At the r2SCAN+D3(BJ) level, LiNbO3-type magnesium titanium trioxide (remark: doubtful) shows a mean electron effective mass of 1.92 electron masses.